Computed values

ScCuGe in P-62m, hexagonal, (10-10) surface, 22.3 Å film by DFT-HSE06 → work function 3.0 eV
YIr3 in C2/m, monoclinic, (100) surface, 4.3 Å film by DFT-r2SCAN → work function 4.3 eV
Ti2TaW2Mo4 in C2/m, (001) surface, 6.7 Å film by EV93 → work function 4.1 eV
Pd13Sn2 in P-1, triclinic, (100) surface, 9.0 Å film by DFT-PBEsol → work function 4.9 eV